At the DFT-PBEsol level, the band of the Si-O stretch of OH bonded to Hf and Si (mixed with the torsion of OH bonded to Si; 2 modes per cell) at the reacting site before the step Hf-O-H* + SiH(NMe2)3 → Hf-O-SiH(NMe2)2* + HNMe2 (earlier: HfCl4 binds at O-H and loses Cl as HCl, then H2O replaces the grafted group's Cl with OH, releasing HCl (three times)) on α-cristobalite SiO<sub>2</sub>(101) with a single-silanol density of 4.9 nm⁻² (1.6 nm² per periodic cell) (remark: not checked against measurements) shows an infrared intensity (per cell, field normal to the surface) of 55 km/mol. According to r2SCAN+rVV10, the band of the Si-Si stretch of SiH2 bonded to Cl and Si (mixed with the motion of the slab's own bonds; one mode per cell) at the reacting site after the step SiH2Cl2(g) → SiH2Cl* + Cl* (at an adatom and the nearest rest atom (bare Si and bare Si)) on clean Si(111)-(2×2) adatom surface (1.5 nm² per periodic cell) (remark: not checked against measurements; the product may have lower forms) has an infrared intensity (per cell, field normal to the surface) of 0.3 km/mol. At the DFT-PBEsol level, the band of the Hf-N stretch of NH2 bonded to Hf (one mode per cell) at the reacting site before the step N-Hf(NH2)(NEtMe)2* + NH3 → N-Hf(NH2)2(NEtMe)* + HNEtMe (earlier: Hf(NEtMe)4 binds at N-H and loses NEtMe as HNEtMe, then NH3 replaces the grafted group's NEtMe with NH2, releasing HNEtMe) on (0001) face of beta-Si<sub>3</sub>N<sub>4</sub> carrying 6.0 NH<sub>2</sub> sites and 6.0 NH sites per nm² (1.5 nm² per periodic cell) (remark: not checked against measurements; less sure, as it couples to atoms that were held) shows an infrared intensity (per cell, field normal to the surface) of 0.5 km/mol.